Simulation summary

A (11-20) film of KCuCl2 (about 10 Å thick (on the ordered crystal's own axes), with Cs for the outermost K) was studied in HISS, where its calculated band gap equals 5.3 eV. Within HSE, the (100) surface of Nb3Ge2 (P4/mbm) (13.6 Å film) is found to have a calculated band gap of 0.0 eV.